formula  symmetry  theory  remark  magnetization M [μB/atom]
Li3CoMn2O6  C2  r²SCAN  -  0.0
Na2Ba2FeTi3Si4O18  P1, no. 1  r2SCAN+U  the magnetic order is undecided  0.1
TaAsO4  Pnna, no. 52  HSE06  -  0.0
CsWBr6  I-4m2  r²SCAN  the magnetic order is undecided  0.1